DFT results

Q: What does r²SCAN+rVV10 give for MgNaB₁₃C (Ima2)?
A: The net magnetic moment μ is 0.00 μB/atom.

Q: What does DFT-HSE06 give for Zn2Ti3O8 (P1)?
A: The net magnetic moment μ is 0.00 μB/atom.

Task: estimate the DFT-r2SCAN result for intermetallic TiMo (Pm3̄m).
Answer: net magnetic moment μ 0.00 μB/atom

Q: What does DFT-r2SCAN give for the potassium hafnium tantalum nitride KHf₄Ta₂N₉ (P1̄)?
A: The net magnetic moment μ is 0.00 μB/atom.

Task: estimate the r²SCAN+rVV10 result for Pd5BiS2 (I4/mmm).
Answer: net magnetic moment μ 0.00 μB/atom

Task: estimate the r²SCAN+rVV10 result for the magnesium cadmium telluride Mg₂CdTe₃ (Cmc2₁).
Answer: net magnetic moment μ 0.00 μB/atom

Q: What does DFT-r2SCAN give for the dysprosium osmium oxide Dy₅Os₂O₁₂ (C2/m) (remark: 4f moments left out)?
A: The net magnetic moment μ is 0.00 μB/atom.

Q: What does r²SCAN+rVV10 give for ZnSrBaTeO₆ (P4/nmm)?
A: The net magnetic moment μ is 0.00 μB/atom.

Task: estimate the DFT-r2SCAN result for AlFe₂GeSi (Pmma).
Answer: net magnetic moment μ 0.00 μB/atom

Task: estimate the DFT-HSE06 result for the titanium vanadium oxide TiVO₄ (Pma2) (remark: the magnetic order is undecided).
Answer: net magnetic moment μ 0.17 μB/atom

Q: What does r²SCAN+rVV10 give for the copper magnesium oxide Cu₄MgO₅ (I4/m)?
A: The net magnetic moment μ is 0.00 μB/atom.

Q: What does r²SCAN+rVV10 give for K2Sr3O4 (R-3m)?
A: The net magnetic moment μ is 0.00 μB/atom.

Task: estimate the DFT-r2SCAN result for intermetallic LiFe₂Ir₄Ga (Pmm2).
Answer: net magnetic moment μ 0.00 μB/atom

Q: What does DFT-r2SCAN give for the tantalum copper carbide Ta₇CuC₈ (Fm3̄m)?
A: The net magnetic moment μ is 0.00 μB/atom.

Q: What does DFT-r2SCAN give for parakeldyshite (ZrNa₂Si₂O₇)?
A: The net magnetic moment μ is 0.00 μB/atom.

Q: What does DFT-r2SCAN give for Ca₆NaCsSi₂As₂ (P2/m)?
A: The net magnetic moment μ is 0.00 μB/atom.